First-principles data

GeIn₂O₇Si (#8)
functional: MACE-MPA-0+D3(BJ) (machine-learned potential)
enthalpy of formation: -2.16 eV per atom